* half-Heusler ScAuSn in F-43m: r2SCAN+rVV10 enthalpy of formation -0.85 eV/atom
* SbTeY in I4/mmm: phonons alone in PBEsol, at 300 K electron mean free path λ (300 K) 13.6 nm